low-density a-InGaZnO4 (ρ = 5.53 g/cm³), In atom (bonded to 6 O at 2.10 to 2.30 Å), pristine, quenched model 4 / r2SCAN with semicore states (remark: such values missed their lab check, which had only other elements; a learned potential made the glass) / C_Q (e²qQ/h) of ¹¹⁵In 216 MHz
amorphous 10:1:1 indium-gallium-zinc oxide, In atom (bonded to 6 O; to 5 O without the defect; 2.94 Å from the defect) at an O vacancy (charge +2; the missing O was bonded to 4 In; nearest metals In at 2.1 Å, In at 2.3 Å, In at 2.7 Å, In at 2.9 Å and In at 3.2 Å) / HSE06 on r2SCAN geometries (remark: such values missed their lab check, which had only other elements; a learned potential made the glass) / C_Q (e²qQ/h) of ¹¹⁵In -233 MHz
amorphous 4:2:3 indium-gallium-zinc oxide, In atom (with a share of the trapped electrons; neighbours O at 2.10, 2.11 and 2.16 Å; nearest metal Zn at 2.65 Å; 2.86 Å from the defect) at interstitial H (charge -1; as a hydroxyl; nearest metals In at 2.6 Å, In at 2.8 Å, Zn at 2.8 Å, In at 2.9 Å and Zn at 3.0 Å) / HSE06 on r2SCAN geometries (remark: such values missed their lab check, which had only other elements; a learned potential made the glass; it may ionize in a larger cell; metals trap two of the electrons, and in HSE06 such forms are almost never as stable as charge +1) / C_Q (e²qQ/h) of ¹¹⁵In -271 MHz / quadrupole asymmetry parameter η 0.56
amorphous oxide of In and Ga in the atomic ratio 3:1, In atom (with a share of the trapped electrons; neighbours O at 2.11, 2.15 and 2.17 Å; nearest metal In at 2.71 Å; 2.01 Å from the defect) at an O vacancy holding one H (charge -1; as H on metal; the missing O was bonded to 2 In and 1 Ga; nearest metals In at 2.0 Å, In at 2.0 Å, In at 3.4 Å, In at 3.4 Å and In at 3.5 Å) / r2SCAN (remark: such values missed their lab check, which had only other elements; a learned potential made the glass; metals trap two of the electrons, and in HSE06 such forms are almost never as stable as charge +1) / C_Q (e²qQ/h) of ¹¹⁵In -471 MHz / quadrupole asymmetry parameter η 0.06
amorphous oxide of In and Ga in the atomic ratio 1:1, In atom (bonded to 5 O at 2.07 to 2.23 Å) (the higher in coupling of 2 such), pristine, quenched model 3 / r2SCAN with semicore states (remark: such values missed their lab check, which had only other elements; a learned potential made the glass) / C_Q (e²qQ/h) of ¹¹⁵In 376 MHz
amorphous In-Zn oxide (In:Zn = 5:1), In atom (bonded to 5 O; 3.24 Å from the defect) at an O vacancy (charge +2; the missing O was bonded to 2 In and 1 Zn; nearest metals In at 1.9 Å, Zn at 2.0 Å, In at 2.2 Å, In at 3.0 Å and In at 3.2 Å) / LAK on r2SCAN geometries (remark: such values missed their lab check, which had only other elements; a learned potential made the glass; the structure isn't a minimum in HSE06) / C_Q (e²qQ/h) of ¹¹⁵In 201 MHz
amorphous In-Zn oxide (In:Zn = 2:1), In atom (bonded to 6 O; 3.38 Å from the defect) at an O vacancy holding two H (charge 0; as two H on metals; the missing O was bonded to 2 In and 2 Zn; nearest metals In at 2.1 Å, Zn at 2.2 Å, Zn at 2.3 Å, In at 2.3 Å and Zn at 3.3 Å) / HSE06 on r2SCAN geometries (remark: such values missed their lab check, which had only other elements; a learned potential made the glass) / C_Q (e²qQ/h) of ¹¹⁵In -293 MHz
amorphous In-Ga-Zn oxide (In:Ga:Zn = 2:1:2), In atom (bonded to 6 O at 2.09 to 2.33 Å), defect-free, quenched sample 2 / HSE06 on r2SCAN geometries (remark: such values missed their lab check, which had only other elements; a learned potential made the glass) / C_Q (e²qQ/h) of ¹¹⁵In -213 MHz
amorphous 2:1:1 indium-gallium-zinc oxide, In atom (bonded to 6 O; 3.94 Å from the defect) at an O vacancy holding one H (charge +1; as H on metal; the missing O was bonded to 2 Ga and 1 Zn; nearest metals Ga at 1.9 Å, Zn at 1.9 Å, Ga at 2.4 Å, Ga at 2.4 Å and Ga at 3.4 Å) / r2SCAN (remark: such values missed their lab check, which had only other elements; a learned potential made the glass) / C_Q (e²qQ/h) of ¹¹⁵In -179 MHz / quadrupole asymmetry parameter η 0.64
amorphous oxide of In and Zn in the atomic ratio 1:1, In atom (bonded to 5 O; 3.14 Å from the defect) at an O vacancy holding one H (charge +1; as H on metal; the missing O was bonded to 2 In and 1 Zn; nearest metals In at 2.0 Å, Zn at 2.1 Å, In at 2.2 Å, In at 3.1 Å and Zn at 3.7 Å) / HSE06 on r2SCAN geometries (remark: such values missed their lab check, which had only other elements; a learned potential made the glass) / C_Q (e²qQ/h) of ¹¹⁵In -250 MHz
amorphous 3:1:1 indium-gallium-zinc oxide, In atom (bonded to 5 O; to 6 O without the defect; 2.69 Å from the defect) at an O vacancy (charge 0; the missing O was bonded to 2 In and 1 Zn; nearest metals In at 2.0 Å, Zn at 2.1 Å, In at 2.6 Å, In at 2.7 Å and Ga at 3.4 Å) / LAK on r2SCAN geometries (remark: such values missed their lab check, which had only other elements; a learned potential made the glass; it may ionize in a larger cell) / C_Q (e²qQ/h) of ¹¹⁵In 160 MHz
amorphous 4:1:1 indium-gallium-zinc oxide, In atom (bonded to 6 O; 3.72 Å from the defect) at an O vacancy (charge +2; the missing O was bonded to 3 In and 1 Zn; nearest metals Zn at 2.1 Å, In at 2.4 Å, In at 2.7 Å, In at 2.8 Å and Ga at 3.2 Å) / r2SCAN (remark: such values missed their lab check, which had only other elements; a learned potential made the glass; includes a lasting rearrangement of the glass) / C_Q (e²qQ/h) of ¹¹⁵In 192 MHz / quadrupole asymmetry parameter η 0.59